tetragonal AsErOZn(102) (P4/nmm) (outermost layer ZnO, subsurface As) was studied in DFT (r2SCAN), where its surface energy equals 0.8 J/m2. Cl_O in triclinic ordered Ga0.5Al1.5O3 (P-1) (2i position, fractional coordinates 0.12, 0.83, 0.67) was studied in r2SCAN with HSE06 band edges (remark: further charges may be stable), where its number of unpaired electrons (q = +1) equals 0.00 and its number of unpaired electrons (q = 0) equals 1. Within DFT (r2SCAN), rhombohedral Ba4O6Zr (R-3c) is found to have a shortest Zr–O distance of 2.14 angstrom and a shortest Ba–O distance of 2.64 angstrom. Ge_Te in trigonal BaGeO6Te (P312) was studied in r2SCAN with HSE06 band edges, where its number of unpaired electrons (q = 0) equals 2, its number of unpaired electrons (q = -1) equals 1 and its number of unpaired electrons (q = -2) equals 0.00. Within DFT (r2SCAN), hexagonal AsCaCu(10-12) (P63/mmc) (outermost layer CuAs, subsurface 2 Ca) is found to have a mean of the two principal surface stresses (tension positive) of 0.0 N/m. hexagonal B2Ru3Yb(0001) (P6/mmm) (outermost layer 3 Ru, subsurface YbB2) was studied in DFT (r2SCAN), where its WF equals 4.3 eV. Within r2SCAN with HSE06 band edges, O_i in monoclinic AgMoO6P (P21/c) is found to have a number of unpaired electrons (q = +1) of 1, a number of unpaired electrons (q = 0) of 0.00 and a number of unpaired electrons (q = -2) of 0.00. Within r2SCAN+rVV10, Na2MoO2F4·H2O (P212121) is found to have an energy of exfoliation of 24.9 meV/Å^2, an E_exf of 31 meV per atom, an exfoliation energy of the unrelaxed monolayer of 29.9 meV/Å^2 and an ionization potential of the 2D sheet of 8.14 eV.